With HSE, we obtain for amorphous Ta45Si35La20 oxide (remark: a learned potential made the glass) a theoretical gap with tail states of 4.95 eV.
With a learned potential, we obtain for amorphous Si0.14Sb0.14S0.72 a density of 2.561 g/cm³ and a number density of 35.00 atoms/nm³.
Calculations on amorphous Ge0.15Sb0.22Te0.13Se0.5 with r²SCAN (remark: a learned potential made the glass) yield a static dielectric constant of 18.1.
With r²SCAN, we obtain for amorphous Ge0.3Te0.22Se0.48 (remark: a learned potential made the glass) a static dielectric constant of 12.4.
With r²SCAN, we obtain for amorphous Fe85B10Co5 (remark: a learned potential made the glass) a density of 7.560 g/cm³, a mean coordination of 12.4, a mean bond length of 2.526 Å and a formation energy of 0.0833 eV/atom.
Calculations on amorphous Ge0.3P0.1Te0.18Se0.42 with r2SCAN+rVV10 (remark: a learned potential made the glass) yield a density of 4.562 g/cm³, a Young's modulus of 23.4 GPa, a mean coordination of 2.71, a mean bond length of 2.448 Å and a formation energy of -0.0786 eV/atom.
Calculations on amorphous Ga0.52Ge0.28W0.2O1.94 with r2SCAN with HSE06's shift (remark: a learned potential made the glass) yield a theoretical Tauc gap of 4.27 eV and a refractive index at 633 nm of 1.796.
Calculations on amorphous Si0.68K0.26Mg0.06O1.55 with r2SCAN+rVV10 (remark: a learned potential made the glass) yield a density of 2.307 g/cm³, a Young's modulus of 48.0 GPa, a mean coordination of the cations of 4.77, a mean bond length of 2.123 Å and a formation energy of -2.88 eV/atom.
Calculations on amorphous silicon boron oxynitride (B/(Si+B) = 0.45, N/(N+O) = 0.1) with r²SCAN (remark: a learned potential made the glass) yield a static dielectric constant of 3.99.
With r2SCAN+rVV10, we obtain for amorphous Ge0.62Ta0.38O2.19 (remark: a learned potential made the glass) a density of 5.311 g/cm³, a Young's modulus of 66.2 GPa, a mean coordination of the cations of 4.64, a mean bond length of 1.838 Å and a formation energy of -2.25 eV/atom.
Calculations on amorphous Hf0.37Ta0.34Zr0.29O2.17 with r2SCAN+rVV10 (remark: a learned potential made the glass) yield a density of 7.731 g/cm³, a Young's modulus of 126 GPa, a mean coordination of the cations of 6.27, a mean bond length of 2.071 Å and a formation energy of -3.45 eV/atom.
With r2SCAN with HSE06's shift, we obtain for amorphous Si39Ge21Te40 (remark: a learned potential made the glass; this method failed a lab check: Tauc gap, between like materials) a theoretical Tauc gap of 0.710 eV.